Simulation summary

Mg1 S2 Se1 Zn2 (space group P3m1), pressure: 3 GPa | PET-MAD-S 1.6 (machine-learned potential) | atomic volume 20.8 Å^3/atom
Mn1 O6 Sn1 Ti2 (space group R3), +1% biaxial strain parallel to (0001) | DFT (PBEsol) | atomic volume 11.5 Å^3/atom
Hf2 Mo1 Si2 Ti1 (space group P2₁/m), -2.4% biaxial strain parallel to (010) | DFT (PBE) | atomic volume 16.7 Å^3/atom
antifluorite dimagnesium germanide (space group Fm3̄m) | DFT (PBEsol) | atomic volume 21.5 Å^3/atom